DFT results

With DFT-LDA, we obtain for ZnSiO₃ in R32, No. 155 (uniaxial strain ε = +2.4% along [0001]) a strain energy Es of 6.183 meV atom⁻¹ and an axial stress under uniaxial loading (tensile positive) of 9.501 GPa.